Calculated properties

crystal, method, remark, result
Sr(111) on Ta2C(0001) (anti-CdI2 structure), r2SCAN+rVV10, -, work of separation 2.13 J/m²; work of adhesion (at most twice the metal's surface energy) 0.859 J/m²; contact angle 0 degrees; spacing 3.03 Å
Ir (111)/Sc₂Si₂O₇ (110), r2SCAN+rVV10, this method failed a lab check: a work of adhesion's change between two substrates, work of separation 0.950 J/m²; work of adhesion (at most twice the metal's surface energy) 0.947 J/m²; contact angle 132 degrees
RbMnF₃ (100)/SrS (100) interface, r2SCAN+rVV10, -, work of separation 1.34 J/m²; shortest distance across 2.42 Å; interface dipole 0.0359 eV
"LuMg (100)/WC (101̄0) interface, lattice match 2", r2SCAN+rVV10, -, work of separation 3.95 J/m²; shortest distance across 2.19 Å; contact potential -2.27 eV
BaCu₄S₃ (010)/NdOCl (001) interface, r2SCAN+rVV10, -, work of separation 0.319 J/m²; shortest distance across 3.08 Å; interface dipole -0.162 eV
FePt (101)/GaF₃ (011̄2) interface, r2SCAN+rVV10, this method failed a lab check: work of separation, work of separation 1.09 J/m²
"Fm-3m CoSi2(111) on Pm-3m LaMg(111), fit 2", r2SCAN+rVV10, -, work of separation 2.93 J/m²; shortest distance across 2.70 Å; contact potential 2.74 eV
HfSi₂ (010)/Ag (100) interface, r2SCAN+rVV10, -, work of separation 2.30 J/m²; shortest distance across 2.50 Å; contact potential -0.0682 eV